Calculated properties

PBEsol on HSE06 geometries run on monoclinic ZrO2 (space group P21/c), Ba on Zr's site, charge -1, spin 1/2, about C1 symmetry, nucleus: O with 1 O at 2.05 Å and 4 Zr at 2.14 to 2.74 Å, with the most spin (remark: this charge is never the stable one) finished: isotropic ¹⁷O hyperfine coupling a = -62.9 MHz, axial ¹⁷O hyperfine coupling b (A∥ = a + 2b) = -73.8 MHz, quadrupole coupling eQVzz/h of ¹⁷O = -6.29 MHz, net spin on the atom (in its Voronoi cell) = 0.467 electrons
HSE06 on r²SCAN geometries run on a-InGaZnO (In:Ga:Zn = 2:3:1), In atom (bonded to 6 O; 2.92 Å from the defect) at interstitial H (charge +1; as a hydroxyl; nearest metals Ga at 2.3 Å, In at 2.6 Å, In at 2.7 Å, In at 2.9 Å and In at 2.9 Å) (remark: such values missed their lab check, which had only other elements; a learned potential made the glass) finished: quadrupole coupling C_Q of ¹¹⁵In = -218 MHz
HSE run on iron on the gallium site near the interface of a-Al2O3 on a-InGa3Zn2O8, 0.4 Å into the amorphous InGa3Zn2O8 from interface 1, at a site bonded to 4 O (remark: one site in one model; this method missed its lab check) finished: isotropic Fe-57 hyperfine coupling of the atom with the most spin (charge state +2) = -19.7 MHz
r²SCAN molecular dynamics run on InP (space group F-43m), recoiling P atom, bonded to 4 In, 144-atom cell at 0 K, kicked along [-0.2 -1 -0.57], 29° from pointing at a bonded neighbour, on a line that passes 1.2 Å from the In atom 2.2 Å ahead, one trajectory after a recoil of 14.3 eV finished: distance of the struck atom from its site (at 39.53 fs) = 2.27 Å, distance of the struck atom from its site (at 59.51 fs) = 3.02 Å, distance of the struck atom from its site (at 85.85 fs) = 3.23 Å, distance of the struck atom from its site (at 132.33 fs) = 3.30 Å, distance of the struck atom from its site (at 192.92 fs) = 3.89 Å, distance of the struck atom from its site (at 292.05 fs) = 4.09 Å
a mean-field microkinetic model on optB88-vdW//rev-vdW-DF2 (worse than guessing on published processes) run on thermal ALD of CuAl2 on Al/Cu-terminated θ-CuAl2(101) from Cu(P(CH3)3)(acac), then Al(CH3)3, doses: 10 Pa for 2 s then 100 Pa for 10 s, with 5 s purges, acac: acetylacetonate (remark: this model missed its lab check; growth from the precursor alone may be false; the precursor already loosens a ligand as it lands; the model has no sink for the precursor's carbon, so any that stays limits growth; saturation is unsure, as dense layers rebuild the surface; no growth of CuAl2, with solid Al2O3 favoured; that may be false, as this functional puts deposition too far uphill) finished: net Al growth per cycle (100 °C) = 0.00 atoms/nm², net Cu growth per cycle (100 °C) = 0.00 atoms/nm²
LAK with a full core hole on r²SCAN geometries run on amorphous In-Ga oxide (In:Ga = 1:5), O atom (neighbours Ga at 1.83 Å (which has 4 O), Ga at 2.01 Å (5 O), In at 2.24 Å (5 O); 3.27 Å from the defect) at an O vacancy (charge 0; the missing O was bonded to 2 In and 2 Ga; nearest metals In at 2.0 Å, In at 2.0 Å, Ga at 2.1 Å, Ga at 2.5 Å and Ga at 3.1 Å) (remark: such values missed their lab check; a learned potential made the glass) finished: shift of the onset of the O K-edge absorption (relative to the same atom without the defect) = -0.48 eV, shift of the centroid of the O K-edge absorption (relative to the same atom without the defect) = 0.13 eV
HISS run on zinc-blende GaAs (space group F-43m), As on Ga's site next to a vacancy of Ga, net spin 2 μB at charge +1 and 1 μB at charge 0 (remark: the same atoms are lower as another defect; the spin is unsure; from an extrapolated curve; such barriers missed their lab check, and real ones can be far lower) finished: classical capture barrier from the configuration-coordinate curves (electron capture at charge +1) = 1.40 eV, classical capture barrier from the configuration-coordinate curves (hole capture at charge 0) = 0.01 eV
r²SCAN+rVV10//rev-vdW-DF2 run on SiH3N(CH3)2* ⟶ N(CH3)2* + SiH3* on Ni/Si-terminated NiSi(111) with an acetylacetonate areal density of 1.9 per nm², 1.54 nm² cell, acac: acetylacetonate (remark: the same calculation in rev-vdW-DF2 missed its lab check on clean surfaces' barriers; an adsorbed state may be short-lived; no saddle, and the path may rise further) finished: energy of the proposed path's top above the adsorbed reactant = 0.59 eV
r²SCAN run on luzonite AlGa3As4, H replacing As (HAs), an ordered alloy finished: Bader charge of the H atom (defect charge +2) = -0.75 e, Bader charge of the H atom (defect charge 0) = -0.64 e, Bader charge of the H atom (defect charge -2) = -0.54 e
r²SCAN+rVV10//rev-vdW-DF2 run on Cl-loss step SiH2Cl* → SiH2* + Cl* on the ScSi(010) slab (Sc/Si-terminated, bulk cell edges c < a < b) (remark: the same calculation in rev-vdW-DF2 missed its lab check) finished: activation barrier from the adsorbed reactant = 0.01 eV
rev-vdW-DF2 run on cyclic adsorbate cyclo[CCCH2CHCCCHCH] on an Ir(100) slab finished: net Bader charge on the adsorbate = -0.66 e, work function change on adsorption (one adsorbate per 1.19 nm²) = -1.01 eV, highest harmonic wavenumber of the adsorbate = 3062 cm-1
r²SCAN run on amorphous In-Ga oxide (In:Ga = 1:2), Ga atom (bonded to 5 O; 2.70 Å from the defect) at interstitial H (charge -1; as a hydroxyl; nearest metals Ga at 2.4 Å, Ga at 2.4 Å, Ga at 2.5 Å, Ga at 2.7 Å and In at 2.9 Å) (remark: not checked against measurements; a learned potential made the glass; metals trap two of the electrons, and in HSE06 such forms are almost never as stable as charge +1; includes a lasting rearrangement of the glass; without the cell's charged background, about 0.2 eV higher per unit of positive charge; with the core hole its sign may differ) finished: initial-state Ga 1s binding-energy shift (relative to its element's mean in the defect-free film) = 0.28 eV, initial-state Ga 1s binding-energy shift (relative to the same atom without the defect) = 0.40 eV